When AsBa$_{2}$InSe$_{5}$ [Cmc2$_{1}$, no. 36] is calculated with r2SCAN+rVV10, the V$_{zz}$(In) is 5.33 ×10²¹ V/m², the In-site field-gradient asymmetry parameter is 0.50, the absolute value of eQV_zz/h at the indium nucleus is 99.5 MHz, the highest In NQR frequency is 16.2 MHz, the V$_{zz}$(As) is -12.4 ×10²¹ V/m² and the As-site field-gradient asymmetry parameter is 0.26. We ran r2SCAN+rVV10 on GeTe$_{3}$ [Pmm2, no. 25] and found that its Te 5p orbital occupancy per atom is 4.0 and its occupied Te 5p band center relative to the Fermi level is -3.42 eV. When ordered Hg$_{0.5}$Zn$_{0.5}$Se [Pna2$_{1}$, no. 33] is calculated with r2SCAN+rVV10, the hole eff. mass (a direction) is 0.76 m₀, the hole mass along the b-axis is 0.81 m₀ and the m$_{h}$* along c is 1.2 m₀. When GeLa$_{2}$Te [Pmmn, no. 59] is calculated with r2SCAN+rVV10, the density of states at the Fermi energy is 0.094 per eV per atom. We ran r2SCAN on Ti3Mn2Co [P4/mmm] and found that its μ_0M_s is 0.089 T and its spin polarization of the density of states at the Fermi level is -73 %. When C2H2N8O3Pb [C2/c] is calculated with r2SCAN+rVV10, the absolute value of eQV_zz/h at the hydrogen nucleus is 0.251 MHz and the highest H NQR frequency is 0.197 MHz. We ran r2SCAN+U on AlVMoO$_{6}$ (aluminum vanadium molybdenum oxide) [P4$_{2}$nm, no. 102] and found that its basal-plane hole effective mass is 10 m₀ and its m$_{h}$* along c is 9.0 m₀. We ran r2SCAN on BrH$_{2}$O$_{2}$Pu [P2$_{1}$/m, no. 11] and found that its average volume per atom is 13 Å³/atom. We ran r2SCAN on ZnGaAlF$_{6}$ (zinc gallium aluminum fluoride) [P312, no. 149] and found that its basal-plane hole effective mass is 2.0 m₀ and its m$_{h}$* along c is 1.2 m₀. When intermetallic YSc$_{2}$Au$_{4}$In [R$\bar{3}$m, no. 166] is calculated with r2SCAN, the density of states at the Fermi energy is 0.46 per eV per atom. When BaO$_{6}$PoRu [P312, no. 149] is calculated with r2SCAN, the average QTAIM atomic volume of Ba is 26.2 Å³, the average QTAIM atomic volume of Ru is 9.9 Å³, the average QTAIM atomic volume of Po is 14.3 Å³ and the average QTAIM atomic volume of O is 16.1 Å³. We ran r2SCAN on HfPScSe [R3m, no. 160] and found that its resistivity × MFP, worst axis is 109 ×10⁻¹⁶ Ω m². We ran r2SCAN on intermetallic SrAg$_{2}$Al [Pnma, no. 62] and found that its reflectance trough wavelength is 620 nm and its dip reflectance is 61 %. We ran r2SCAN on Pd2HoGe2 [I4/mmm, tetragonal] and found that its Ge 4p orbital occupancy per atom is 2.9 and its occupied Ge 4p band center relative to the Fermi level is -3.62 eV. When intermetallic BaAu$_{3}$Ga$_{4}$ [P4/mmm, no. 123] is calculated with r2SCAN, the C$_{11}$ is 117 GPa, the C$_{12}$ is 35.4 GPa, the C$_{13}$ is 63.4 GPa, the C$_{33}$ is 98.0 GPa, the C$_{44}$ is 26.5 GPa and the C$_{66}$ is 13.6 GPa. When LaNiSi$_{3}$ (lanthanum nickel silicide) [I4mm, no. 107] is calculated with r2SCAN, the resistivity × MFP, worst axis is 52.4 ×10⁻¹⁶ Ω m².